Computed values

Ti$_{3}$CuAl$_{2}$ (P2/m)
functional: HSE06
calculated energy gap: 0.00 eV

ordered Hg$_{0.25}$Zn$_{0.75}$Se$_{0.75}$Te$_{0.25}$ (P3m1)
functional: r²SCAN
cell parameter a: 4.138 Å
lattice parameter c: 13.85 Å

CaI$_{2}$ (calcium iodide) (R$\bar{3}$m), Se incorporated on the I sublattice ($\mathrm{Se_{I}}$), 1 in 24
functional: rVV10
remark: doubtful: differences from other cells or methods may come from unequal k-meshes, smearings or other settings
maximum site-projected spin moment: 0.557 μ_B

Sr$_{4}$Sn$_{2}$Bi$_{5}$ (P$\bar{1}$)
functional: LDA
electronic density of states near the Fermi level (within about 0.4 eV): 0.462 states/eV per atom

Na5InS4 (P21/m)
functional: HSE06
cell volume per atom: 23.5 A^3/atom

Ni$_{4}$Cu$_{3}$Al (Pmm2), Hg incorporated on the Al sublattice ($\mathrm{Hg_{Al}}$), 1 in 4
functional: PBEsol
electronic density of states near the Fermi level (within about 0.4 eV): 0.862 states/eV per atom

CsSrTeF (P4/nmm)
functional: vdW-DF3-opt2
C44: 7.57 GPa
Γ-point frequency of the computational cell's topmost phonon branch: 238.5 cm^-1
Poisson's ratio (Hill): 0.337
v$_{L}$ (polycrystal): 2.896 km s⁻¹
polycrystalline transverse sound velocity: 1.436 km s⁻¹
θ$_{D}$ from elastic constants: 153.1 K

CuIrS2 (C2/m), (100) surface, 11.7 Å film
functional: HSE06
calculated minimum direct band gap: 1.516 eV